DFT results

When Ga$_{2}$GeN$_{4}$Zn (I$\bar{4}$2m) is calculated with HSE, the net magnetic moment μ is 0.00 μ_B/atom. When TeZr$_{35}$ (P$\bar{6}$m2) is calculated with r²SCAN, the net magnetic moment μ is 0.00 μ_B/atom.